- In$_4$As$_3$Sb (P1), Sb-site Ge, 1 in every 4 substituted: r2SCAN meta-GGA energy of substitution 0.97 eV
- Si$_{11}$C$_3$ (Cm), Si-site Sb (site 7 of 11), 1 in every 33 substituted: r2SCAN+SOC (remark: doubtful: it includes the strain energy of another functional's geometry) energy of substitution 1.57 eV
- Ca$_2$Pd$_4$SnGe$_3$ (P$\bar{4}$m2), Ge-site As (4-fold site), 1 in every 12 substituted: MS1 (remark: doubtful: it includes the strain energy of another functional's geometry) energy of substitution -0.05 eV
- Cu$_2$CdSnTe$_4$ (I$\bar{4}$2m), Cd-site Ta, 1 in every 4 substituted: GGA-PBEsol (remark: doubtful) energy of substitution 1.80 eV
- Mg4PdAg2 (R-3m), Cd substituting for Ag, 1 in 8: r2SCAN+SOC energy of substitution 0.15 eV
- La$_5$Ni$_5$Cu$_2$ (C2/m), La-site Sr (11-fold site), 1 in every 15 substituted: PET-MAD-S 1.6 (machine-learned potential) energy of substitution 0.79 eV
- Si$_5$C$_7$ (Pm), Si-site Al (site 5 of 5), 1 in every 20 substituted: r2SCAN meta-GGA (remark: doubtful) energy of substitution 1.17 eV
- AsS (C2/m), Br substituting for S, 1 in 24: DFT-LDA (remark: doubtful: it includes the strain energy of another functional's geometry) energy of substitution 0.44 eV
- Ga$_5$Al$_2$As$_7$ (Imm2), Ga-site Zn (site 3 of 3), 1 in every 10 substituted: r2SCAN+rVV10 energy of substitution 0.89 eV
- SrIrIn4 (Pmma), Zn substituting for In (next to 2 Ir), 1 in 16: rMS-RPBEl (remark: doubtful: it includes the strain energy of another functional's geometry) energy of substitution 0.05 eV
- CaIn6Sn (P4/mmm), Cd substituting for In (site 1 of 2), 1 in 24: r2SCAN meta-GGA energy of substitution 0.16 eV
- Ru$_2$CoCu$_4$Al (R3m), Ru-site Pd (next to 3 Al, 1 Co, 7 Cu and 3 Ru), 1 in every 8 substituted: r2SCAN meta-GGA energy of substitution -0.91 eV